First-principles data

Task: estimate the r2SCAN with HSE06 band edges result for an O dopant on a S site (O$_{\mathrm{S}}$) in antifluorite Na$_2$S (in the growth that favours it most).
Answer: formation energy at the VBM for charge state +2 -0.10 eV, formation energy at the VBM for charge state +1 -0.21 eV and formation energy at the VBM for charge state 0 0.62 eV

Task: estimate the r2SCAN with HSE06 band edges result for a Si dopant on a Ga site (Si$_{\mathrm{Ga}}$) in RuGa$_2$ in Fddd (in the growth that favours it most).
Answer: formation energy at the VBM for charge state +1 0.20 eV and formation energy at the VBM for charge state 0 0.77 eV

Task: estimate the r2SCAN with HSE06 band edges result for the O self-interstitial (O$_{\mathrm{i}}$) in AgZnPO$_4$ in P2$_1$ (in equilibrium with the phases into which the crystal would decompose) (remark: further charges may be stable).
Answer: formation energy at the VBM for charge state -1 4.43 eV and formation energy at the VBM for charge state -2 7.44 eV

Task: estimate the r2SCAN with HSE06 band edges result for As vacancy in AgAl3As2Se2 in P-4m2 (in the growth that favours it most) (remark: further charges may be stable).
Answer: formation energy at the VBM for charge state +1 3.27 eV, formation energy at the VBM for charge state 0 4.60 eV, formation energy at the VBM for charge state -1 5.50 eV, formation energy at the VBM for charge state -2 7.60 eV and formation energy at the VBM for charge state -3 9.51 eV

Q: What does r2SCAN with HSE06 band edges give for a Li interstitial (Li$_{\mathrm{i}}$) in Sc$_2$(SeO$_3$)$_3$ in P6$_3$/m (in the growth that favours it most) (remark: further charges may be stable)?
A: The formation energy at the VBM for charge state +1 is -2.00 eV.

Task: estimate the r2SCAN+rVV10 with HSE06 band edges result for a F dopant on a S site (F$_{\mathrm{S}}$) in Sr$_5$SeS$_4$ in C2/m (site 4i at 0.2 0 0.3, in the growth that favours it most) (remark: further charges may be stable).
Answer: formation energy at the VBM for charge state +1 -1.99 eV and formation energy at the VBM for charge state 0 1.25 eV

Task: estimate the r2SCAN with HSE06 band edges result for O on P's site in K2LiAlP2 in Ibam (in the growth that favours it most).
Answer: formation energy at the VBM for charge state +1 0.12 eV

Task: estimate the r2SCAN with HSE06 band edges result for a H interstitial (H$_{\mathrm{i}}$) in Li$_2$CN$_2$ in I4/mmm (in the growth that favours it most).
Answer: formation energy at the VBM for charge state +1 -0.04 eV, formation energy at the VBM for charge state 0 3.29 eV and formation energy at the VBM for charge state -1 5.52 eV